Simulation summary

1. Ru_Al at the Σ5(210)[001] STGB in RuAl (CsCl structure), with 0.84 solute atoms per square nanometre: PBEsol (remark: the functionals differ on the solute's moment) Ru solute magnetic moment 0.00 μB